{"formula": "SiH4 adsorbed on Si-terminated PtSi(011) (axes b < a < c) precovered with 4.4 PF3 per nm²", "case": "1.58 nm² cell", "xc": "r²SCAN+rVV10//rev-vdW-DF2", "remark": "the same calculation in rev-vdW-DF2 missed its lab check on clean surfaces; the layer rearranges into a lower form than its reference; the search may have missed a lower arrangement of the layer", "adsorption energy (negative values indicate binding) [eV]": -0.27, "ΔE_ads relative to the clean surface (positive = weaker adsorption) [eV]": -0.03}
{"formula": "Mo(110) with 0.5 ML O in threefold hollows, (2×1)", "case": "band of the Si-O stretch of O bonded to three Mo and Si (mixed with the symmetric Mo-O stretch of O bonded to three Mo and Si; one mode per cell) at the reacting site after the step SiMe3(NMe2) → SiMe3* + NMe2*, 1.1 nm² cell", "xc": "rev-vdW-DF2", "remark": "such values missed their lab check in r2SCAN+rVV10; the product may have lower forms", "harmonic frequency [cm⁻¹]": 720}
{"formula": "*CH₃CH(CH₃)NH₂ → *CH₃CH(CH₂)NH₂ + *H on NiAl(100) (Al-terminated)", "xc": "rev-vdW-DF2", "C-H separation at the saddle point for the dissociating bond [Å]": 1.43, "magnitude of the TS imaginary frequency with the slab atoms held fixed [cm⁻¹]": 1307, "total net Bader charge of the adsorbed species in the TS geometry [e]": -0.79, "ΔE_ZPE‡ for the forward reaction [eV]": -0.19}
{"formula": "aqueous conversion of [Ag(C2H7NO)2]⁺ (T-shaped, singlet, ligand bound by 1 alcohol OH and 2 amine N, protonated at alcohol O and coordinated alcohol O) to [Ag(C2H7NO)2]⁺ (linear, singlet, ligand bound by 2 amine N, protonated at alcohol O ×2)", "case": "ligand, in any protonation state: ethanolamine", "xc": "ωB97M-V/SMD//B3LYP-D4 with 12 explicit outer waters and a learned potential's vibrations", "remark": "not checked against measurements; unsure by about 10 kJ/mol", "standard-state Gibbs free energy change (25 °C) [kJ mol⁻¹]": 1.0}
{"formula": "interstitial boron at the (113)[1-10] Σ11 symmetric tilt grain boundary of fluorite NiSi₂", "case": "one solute atom per 0.72 nm²", "xc": "RPBE", "remark": "not checked against measurements; may depend strongly on the coverage; the cut leaves faces that lie above the crystal's plain ones", "Rice-Wang strengthening energy per solute atom (positive = strengthening, negative = embrittling), solute in its most stable site on either fracture surface [eV]": 0.17}
{"formula": "otherwise H-terminated Ge(001)-2×1", "case": "band of the symmetric Ge-B stretch of BH2 bonded to two Ge (one mode per cell) at the reacting site after the step B2H6(g) → BH3* + BH3(g) (at the two atoms of one dimer (bare Ge and bare Ge)), 2.6 nm² cell", "xc": "PBEsol", "remark": "not checked against measurements; the product may have lower forms", "out-of-plane IR intensity per cell [km/mol]": 1.4}
{"formula": "amorphous ternary oxide containing gallium and zinc in a mole ratio of 2 to 1", "case": "Zn atom (bonded to 5 O at 1.87 to 2.40 Å), defect-free, quenched sample 3", "xc": "LAK on r²SCAN geometries", "remark": "such values missed their lab check; a learned potential made the glass", "⁶⁷Zn C_Q [MHz]": -27.4}
{"formula": "bare (0001)-oriented cobalt surface", "case": "surface Co atom (bonded to H and 9 Co, and to N of the adsorbate; 0.2 Å above the adsorbate-free surface's top heavy atom) beside the adsorbed product of the step NMe2* → MeN=CH2* + H* (earlier: NMe2 is adsorbed alone), coverage 1.19 per nm²", "xc": "RPBE ΔSCF on r²SCAN+rVV10 geometries", "remark": "its lab check passed, but had no case like this; its calibration, in a metal, may not carry over; the product may have lower forms; about the mean of a spin-split line", "Co 2p3/2 core-level binding energy relative to E_F (calibrated against one experimental peak) [eV]": 778.23}
{"formula": "amorphous indium gallium zinc oxide with an atomic ratio of In:Ga:Zn = 3:1:2", "case": "O atom (neighbours Ga at 1.85 Å (which has 4 O), Zn at 1.92 Å (3 O), In at 2.05 Å (5 O), Zn at 2.49 Å (6 O); 2.87 Å from the defect) at an O vacancy holding one H (charge +1; as H on metal; the missing O was bonded to 1 In and 2 Zn; nearest metals Zn at 1.9 Å, Zn at 2.0 Å, In at 2.1 Å, In at 3.3 Å and Ga at 3.4 Å)", "xc": "r2SCAN", "remark": "not checked against measurements; a learned potential made the glass; without the cell's charged background, about 0.2 eV higher per unit of positive charge; with the core hole its sign may differ", "O 1s binding energy shift without final-state effects, relative to the O average in the defect-free film [eV]": 0.44, "initial-state ΔBE(O 1s) vs. the same atom without the defect [eV]": 0.30}
{"formula": "gaseous TaCl4(NEt2)", "case": "name: tetrachloro(diethylamido)tantalum", "xc": "binary-encounter-Bethe (BEB) theory on G0W0 levels//ωB97X-D3(BJ)", "remark": "not checked against measurements", "electron-impact TICS at 10 eV [Å²]": 0.00709, "electron-impact TICS at 12 eV [Å²]": 0.739, "electron-impact TICS at 15 eV [Å²]": 4.44, "electron-impact TICS at 20 eV [Å²]": 12.1, "electron-impact TICS at 30 eV [Å²]": 22.5, "electron-impact TICS at 50 eV [Å²]": 30.6}
{"formula": "IGZO", "sg": "P2/m", "case": "nearest-neighbor Si(Ga)–Fᵢ pair, with its cations ordered, net spin 1 μB at charge +1 and 0 μB at charge 0, in a metastable form at charge 0", "xc": "HSE06", "remark": "the same atoms are lower as another defect", "(1+/0) level relative to the valence band maximum [eV]": 0.63, "(1+/0) level's depth below the conduction band minimum [eV]": 2.39}
{"formula": "the reaction Me-amd* → CH3NC(CH3)NCH2* + H* on Al-terminated Ni2Al3(10-11)", "case": "Me-amd: N,N'-dimethylacetamidinate", "xc": "r²SCAN+rVV10//rev-vdW-DF2", "remark": "not checked against measurements", "reaction energy for separately adsorbed reactants and products [eV]": -0.20}
{"formula": "EtSH adsorbed on graphite(0001)", "case": "coverage 0.77 per nm², intact", "xc": "r²SCAN+rVV10", "remark": "not checked against measurements", "E_ads (negative for stable adsorption) [eV]": -0.36}
{"formula": "amorphous ternary oxide containing indium and zinc in a mole ratio of 1 to 5", "case": "In atom (bonded to 5 O; 2.98 Å from the defect) at an O vacancy (charge 0; the missing O was bonded to 4 Zn; nearest metals Zn at 1.6 Å, Zn at 1.7 Å, Zn at 1.8 Å, Zn at 2.5 Å and In at 3.0 Å)", "xc": "LAK on r²SCAN geometries", "remark": "such values missed their lab check, which had only other elements; a learned potential made the glass; it may ionize in a larger cell", "¹¹⁵In C_Q [MHz]": -258}
{"formula": "a single Ga adatom on Ru(0001), with a full layer of H in fcc hollows", "xc": "transition-state theory on r²SCAN+rVV10", "remark": "this method missed its lab check on barriers; only a scale, as the barrier is under 3 kT", "surface-diffusion hop rate per path, lowest-barrier direction, 100 °C [s⁻¹]": 9.1e+10, "surface-diffusion hop rate per path, lowest-barrier direction, 250 °C [s⁻¹]": 2.1e+11, "surface-diffusion hop rate per path, lowest-barrier direction, 400 °C [s⁻¹]": 3.3e+11}
{"formula": "non-crystalline Al₃O₃N", "case": "reaction Al-O + H2 → Al-H + H-O of one molecule with one Al-O bond, at one 1.9 Å bond picked for a low transition state, with the attacked Al bonded to 5 O, and the leaving O to 3 Al at angles of 122° and 145° to the bond", "xc": "r²SCAN on r²SCAN+rVV10 geometries", "remark": "the same calculation in r2SCAN+rVV10 missed its lab check on reaction energies; a learned potential made the glass; the search is unsure in glasses with a metal; the molecule falls apart with no barrier", "reaction energy relative to the gas-phase molecule and the pristine glass (negative = exothermic) [eV]": 1.08}
{"formula": "amorphous ternary oxide containing indium and zinc in a mole ratio of 1 to 3", "case": "In atom (bonded to 4 O; to 5 O without the defect; 2.11 Å from the defect) at an O vacancy with one H 3.0 Å away (charge -1; as H on metal; the missing O was bonded to 1 In and 3 Zn; the metals nearest to the vacant site are Zn at 1.4 Å, Zn at 1.5 Å, In at 2.1 Å, Zn at 2.5 Å and Zn at 3.2 Å)", "xc": "r2SCAN", "remark": "not checked against measurements; a learned potential made the glass; it may ionize in a larger cell; metals trap two of the electrons, and in HSE06 such forms are almost never as stable as charge +1; without the cell's charged background, about 0.2 eV higher per unit of positive charge; with the core hole its sign may differ", "In 1s binding energy shift without final-state effects, relative to the In average in the defect-free film [eV]": 0.00, "initial-state ΔBE(In 1s) vs. the same atom without the defect [eV]": 0.33}
{"formula": "theta-Al2O3", "sg": "C2/m", "case": "Hf on Al's site next to Mg on Al's site, charge -1, spin 1/2, on the Al site with 6 O at a mean 1.93 Å and the Al site with 6 O at a mean 1.93 Å, about C1 symmetry, nucleus: Al with 6 O at 1.82 to 1.94 Å, 3.04 Å from the atom with the most spin", "xc": "DD-PBE0 on HSE06 geometries", "remark": "the sign means little, as η is near 1", "²⁷Al C_Q [MHz]": -3.14}
{"formula": "gallium(III) phosphide", "sg": "F-43m", "case": "Ni_i at the P-terminated core of the 90° Shockley partial, Burgers vector 1/6⟨112⟩, line along ⟨110⟩, glide plane (111), core structure: glide set, with the double-period reconstruction, one defect per 15.4 Å of line", "xc": "r2SCAN", "remark": "not checked against measurements; includes the potential of a charged line, which depends on the cell", "core-site defect level (0/-2) above bulk E_v [eV]": 0.61}
{"formula": "clean wurtzite ZnO(10-10)", "case": "Si atom (in C4H13N2Si; bonded to H and 2 N, and to O of the surface) of the adsorbed product of the step SiH(NMe2)3 → SiH(NMe2)2* + NMe2*, coverage 0.75 per nm²", "xc": "PBEsol ΔSCF on r²SCAN+rVV10 geometries", "remark": "its lab check passed, but had no case like this; the product may have lower forms", "E_B(Si 2p3/2) (adsorbate-free surface E_vac = 0, calibrated to one experimental line) [eV]": 107.04}
{"formula": "β-Si₃N₄(0001) surface terminated with 6.0 NH₂ and 6.0 NH per nm²", "case": "band of the symmetric N-C stretch of CH3 bonded to N (2 modes per cell) at the reacting site before the step N-Hf(NH2)(NMe2)2* + NH3 → N-Hf(NH2)2(NMe2)* + HNMe2 (earlier: Hf(NMe2)4 binds at N-H and loses NMe2 as HNMe2, then NH3 replaces the grafted group's NMe2 with NH2, releasing HNMe2), 1.5 nm² cell", "xc": "r²SCAN+rVV10", "remark": "such values missed their lab check in r2SCAN+rVV10", "lowest harmonic frequency in the band [cm⁻¹]": 968, "upper end of the band's harmonic frequency range [cm⁻¹]": 992, "harmonic IR band position for out-of-plane polarization [cm⁻¹]": 989, "harmonic vibrational wavenumber for polarisation in the surface plane [cm⁻¹]": 982}
{"formula": "ordered Mg₀.₁₂₅Zn₀.₈₇₅Se", "sg": "F-43m", "case": "Sc(Zn), an ordered alloy, on the 4b site with 4 Se neighbours at a mean 2.47 Å, in the growth that favours it most, with chemical potentials relative to the elements of -2.4 eV for Sc and 0 eV for Zn", "xc": "r²SCAN with HSE06 band edges + a polaron self-interaction correction", "remark": "not checked against measurements", "formation energy at the VBM for charge state 0 [eV]": 1.61}
{"formula": "Si(100)-(2×1), with one F on each dimer atom", "case": "etch step Br(g) → Br (on its neighbour Si), with the surface's Si-Si parted (the first reaction of Br• near the Si-Si dimer bond of (*Si)2(*SiF)SiF), 1.18 nm² cell", "xc": "r²SCAN+rVV10", "remark": "not checked against measurements; the path was followed in a higher electronic state; without the halogen atom's spin-orbit coupling", "reaction energy relative to the separated reactants [eV]": -1.33}
{"formula": "cubic BN (F-43m) with Be on 6.25% of the B sites (5.3×10²¹ cm⁻³)", "case": "periodic array of neutral dopants, at the undoped r2SCAN lattice, no spin-orbit coupling", "xc": "r2SCAN", "remark": "not checked against measurements; the Fermi level is uncertain", "penetration of the Fermi level into the valence band [eV]": 0.438, "conduction band minimum relative to the Fermi level [eV]": 5.438}
{"formula": "alpha-quartz germania", "sg": "P3₁21", "case": "Ag(Ge), in the growth that favours it most, with chemical potentials relative to the elements of 0 eV for Ag and -3.08 eV for Ge", "xc": "r²SCAN with HSE06 band edges", "remark": "an unsure finite-size correction; not checked against measurements", "formation energy at the VBM for charge state -3 [eV]": 17.21}
{"formula": "dinickel silicide", "sg": "Pnma", "case": "Rh(Ni), the lowest of the inequivalent sites", "xc": "PBEsol on r²SCAN geometries", "remark": "not checked against measurements", "solution energy of Rh relative to bulk Rh and bulk Ni [eV]": -0.26}
{"formula": "clean RuAl(110)", "case": "C atom (bonded to H and 2 C, and to Ru of the surface; one of 3 alike) of intact adsorbed Pt(MeCp)Me3, coverage 1.00 per nm²", "xc": "r²SCAN ΔSCF on r²SCAN+rVV10 geometries", "remark": "its lab check passed, but had no case like this; partly dissociated, with a bond stretched by over 18%; at best metastable, as a reacted form is lower", "C 1s core-level binding energy relative to E_F (calibrated against one experimental peak) [eV]": 283.81}
{"formula": "Ge dangling bond back-bonded to three Ge atoms near the HfO₂/Ge(001) interface", "case": "0.7 Å into the Ge from interface 2, the lower (001) face of Ge against HfO2, total charge 0, reaction: Ge-H + H′2 → Ge-H′ + HH′", "xc": "HISS", "remark": "one path at one site in one model; an end point may not be fully relaxed; the path dips below its start; not checked against measurements", "E_FS − E_IS [eV]": 0.00}
{"formula": "2H-tungsten diselenide", "case": "nearest-neighbor O(Se)–v(Se) pair, 2H polytype, at the measured lattice, charge 0, C3v symmetry, local vibrational mode: the highest of 2", "xc": "r2SCAN", "isotopic shift in harmonic frequency when the defect's ¹⁶O is replaced by ¹⁸O [cm⁻¹]": -30.2}
{"formula": "BiSbTe₃", "sg": "P2/m", "case": "Cu(Bi), an ordered alloy", "xc": "r²SCAN+rVV10 with HSE06 band edges", "remark": "a further charge may be stable; this method missed its lab check", "highest stable charge q [e]": 0.00, "lower limit of the stable charge states [e]": -2}
{"formula": "amorphous In-Zn oxide (In:Zn = 5:1)", "case": "O atom (neighbours Zn at 2.06 Å (which has 5 O), In at 2.15 Å (5 O), In at 2.24 Å (6 O), In at 2.40 Å (5 O); 3.84 Å from the defect) at an O vacancy (charge 0; the missing O was bonded to 4 In; nearest metals In at 1.8 Å, In at 2.0 Å, In at 2.8 Å, In at 2.8 Å and In at 3.7 Å)", "xc": "r²SCAN with a full core hole", "remark": "such values missed their lab check; a learned potential made the glass; the structure isn't a minimum in HSE06; it may ionize in a larger cell; includes a lasting rearrangement of the glass", "chemical shift of the O K absorption edge onset vs. the same atom with the defect absent [eV]": -0.03, "O K-edge absorption centroid shift relative to the same atom without the defect [eV]": 0.27}
{"formula": "4H-SiC", "sg": "P63mc", "case": "B on Si's site next to Mg on Si's site, 4H polytype, charge -2, spin 1/2, on the quasi-cubic site of Si and the quasi-cubic site of Si, about C1 symmetry, nucleus: Mg with 4 C at 2.07 to 2.20 Å, part of the defect, 2.2 Å from the atom with the most spin", "xc": "r²SCAN on HSE06 geometries", "²⁵Mg quadrupolar coupling constant C_Q [MHz]": 13.8, "N↑ − N↓ in the atom's Voronoi cell [electrons]": 0.061}